As₄BeGe₂Zn [I4̄], holes by HSE06 with spin–orbit coupling → thermoelectric power at 300 K and a carrier density of 1e+18 cm⁻³ 422 uV/K, thermoelectric power at 300 K and a carrier density of 1e+19 cm⁻³ 236 uV/K, thermoelectric power at 300 K and a carrier density of 1e+20 cm⁻³ 96 uV/K, thermoelectric power at 300 K and a carrier density of 1e+21 cm⁻³ 35 uV/K